Compound  Symmetry  System  Theory  Remark  Result
Au7Pb  Fm-3m  -  DFT (PBEsol)  doubtful  density of states within about 0.2 eV of the Fermi level 0.351 states/eV per atom; shear modulus (Hill average) 13.43 GPa; Young's modulus (Hill average) 39.06 GPa; Poisson's ratio (Hill average) 0.454; longitudinal speed of sound in a polycrystal 2.966 km/s; transverse speed of sound in a polycrystal 0.860 km/s
Ni7Co  R-3m  -  EAM (force field)  without LO-TO splitting  highest zone-center phonon frequency 274 cm⁻¹
MgSn2S2Se  I4mm  at the lattice parameters of MgPb2S2Se  DFT (r2SCAN)  -  calculated band gap 0.63 eV
Li3MgPt4Zn4  Cm  -  r2SCAN+SOC  -  calculated band gap 0.00 eV
RhCo2Ni8  C2/m  -  DFT (PBEsol)  -  density of states within about 0.4 eV of the Fermi level 1.343 states/eV per atom; spin polarisation near the Fermi level -52.90 %; largest spin moment on one atom 1.727 μB
Sn3As4  P-43m  pressure: 1 GPa  DFT (r2SCAN)  without LO-TO splitting  highest zone-center phonon frequency 228 cm⁻¹
CaSnN2  P4/nmm  -  hybrid DFT (HSE06)  -  onset of strong absorption (10 per μm) 3.412 eV; reflectance at 589 nm 17.51 %; refractive index at 589 nm 2.439; extinction coefficient at 589 nm 0.000; refractive index at 193 nm 2.322; extinction coefficient at 193 nm 1.134
orthorhombic antiperovskite Sr3SiO  -  shear strain of +4.5% between the [010] and [001] directions  DFT (r2SCAN)  -  hole mass (harmonic mean over directions) 0.230 m_e; energy relative to the unstrained cell 5.836 meV/atom; shear stress 1.603 GPa
SrIrNi  Imma  +0.8% [100] uniaxial strain  HSE12s+SOC  -  density of states within about 0.2 eV of the Fermi level 0.461 states/eV per atom
reidite (zirconium orthosilicate)  I41/a  pressure: 16 GPa  DFT (PBEsol)  -  calculated smallest direct gap 4.505 eV
Cr4Al11  P-1  +1.2% [100] uniaxial strain  PBEsol+DMFT  -  largest lasting moment of a d shell in the paramagnet 1.627 μB; largest instantaneous moment of a d shell 2.515 μB
Mn2CoS2O4  Cm  +1.6% uniaxial strain along [010], other dimensions held  HISS  doubtful: the k-mesh, or the interpolation on it, may be too coarse  net magnetic moment 0.70 μB per atom
TiGaCl6  R-3  -  SevenNet-0 (machine-learned potential)  without LO-TO splitting  highest zone-center phonon frequency 250 cm⁻¹
Hf3Si2N  P-3m1  -  hybrid DFT (HSE06)  doubtful: it relaxed to a cell whose proportions differ from the given one's by over 8%  calculated band gap 0.00 eV
In4Al3P5As2  R3m  -  DFT (r2SCAN)  -  volume 24.1 Å³ per atom
Ag2ZnGeS2Se2  Fmm2  -  DFT (r2SCAN)  -  mean electron effective mass 0.11 electron masses